Simulation summary

1. PtNb2Se6 (C2/m), neutral O interstitial, pure-element reservoirs, 27-atom supercell: rVV10 defect formation enthalpy ΔH_f -0.7 eV
2. BaSn2Te3 (Pmc21), neutral Te interstitial, 24-atom cell, from the pure elements: rev-vdW-DF2 (remark: doubtful: it includes the strain energy of another functional's geometry) defect formation enthalpy ΔH_f 1.0 eV
3. Nb3WSi2C6 (P3m1), neutral missing C atom (site 1 of 6), pure-element reservoirs, 36-atom supercell: DFT-r2SCAN defect formation enthalpy ΔH_f 1.8 eV
4. Na2LaBiTe4 (P2/m), neutral Bi self-interstitial, pure-element reservoirs, 32-atom supercell: DFT-r2SCAN defect formation enthalpy ΔH_f 2.4 eV
5. SrZnBiH (P3m1), neutral missing Sr atom, pure-element reservoirs, 36-atom supercell: DFT-PBEsol (remark: doubtful) defect formation enthalpy ΔH_f 4.0 eV
6. TiPtAl (P63/mmc), neutral missing Ti atom, pure-element reservoirs, 36-atom supercell: DFT-r2SCAN defect formation enthalpy ΔH_f 1.9 eV
7. In2GaSe2S (P3m1), neutral S on the Ga site (site 1 of 2), pure-element reservoirs, 36-atom supercell: HSE06+D3(BJ) (remark: doubtful: it includes the strain energy of another functional's geometry) defect formation enthalpy ΔH_f 2.6 eV
8. BaAu2Ga2 (I4/mmm), neutral H interstitial, pure-element reservoirs, 25-atom supercell: r2SCAN+SOC (remark: doubtful: it includes the strain energy of another functional's geometry) defect formation enthalpy ΔH_f -0.1 eV